{"compound": "Fe₃Y₂Si", "space_group": "No. 194", "method": "r²SCAN", "average DOS within approximately ±0.4 eV of the Fermi level [states/eV per atom]": 0.817, "spin polarization ratio near the Fermi energy [%]": -63.23, "largest single-site spin moment (m_max) [μB]": 2.626}
{"compound": "Sn₂Co₂CuAg₃", "space_group": "No. 166", "system": "substitutional Pt on the Cu site, 1 out of 4", "method": "r²SCAN", "average DOS within approximately ±0.4 eV of the Fermi level [states/eV per atom]": 0.445, "spin polarization ratio near the Fermi energy [%]": -32.37, "largest single-site spin moment (m_max) [μB]": 1.472}
{"compound": "FeCu4S4", "space_group": "I-42m", "method": "HSE06", "average DOS within approximately ±0.4 eV of the Fermi level [states/eV per atom]": 0.250, "spin polarization ratio near the Fermi energy [%]": 75.12, "largest single-site spin moment (m_max) [μB]": 3.530}
{"compound": "δ-elemental chromium", "system": "substitutional Mg dopant (12-fold site), 12.5% Mg substitution", "method": "r²SCAN+rVV10", "average DOS within approximately ±0.4 eV of the Fermi level [states/eV per atom]": 0.716}
{"compound": "Sn₂GeSi", "space_group": "No. 8", "method": "r²SCAN", "average DOS within approximately ±0.4 eV of the Fermi level [states/eV per atom]": 0.043}
{"compound": "titanium monosulphide", "space_group": "No. 194", "system": "substitutional Br on the S site, 1 out of 18", "method": "PBEsol", "average DOS within approximately ±0.4 eV of the Fermi level [states/eV per atom]": 0.575}
{"compound": "Ir₃Ru₃W₂", "space_group": "No. 187", "method": "rMS-RPBEl", "average DOS within approximately ±0.4 eV of the Fermi level [states/eV per atom]": 0.544}
{"compound": "rock-salt InP", "space_group": "Fm-3m", "system": "Y substituting for In, 1 in 16", "method": "r²SCAN", "average DOS within approximately ±0.4 eV of the Fermi level [states/eV per atom]": 0.442}
{"compound": "YGa2Sb", "space_group": "P4/mmm", "method": "r²SCAN-L", "average DOS within approximately ±0.4 eV of the Fermi level [states/eV per atom]": 0.367}
{"compound": "BiCuSr", "space_group": "No. 160", "system": "substitutional Ag on the Cu site (7-fold site), 1 out of 8", "method": "r²SCAN", "average DOS within approximately ±0.4 eV of the Fermi level [states/eV per atom]": 0.173}
{"compound": "MnTi₆P₂", "space_group": "No. 157", "method": "r²SCAN+rVV10+SOC", "average DOS within approximately ±0.4 eV of the Fermi level [states/eV per atom]": 0.959}
{"compound": "Fe3CoPt2Ni2", "space_group": "Pmmm", "method": "r²SCAN", "average DOS within approximately ±0.4 eV of the Fermi level [states/eV per atom]": 0.574, "spin polarization ratio near the Fermi energy [%]": -55.76, "largest single-site spin moment (m_max) [μB]": 3.209}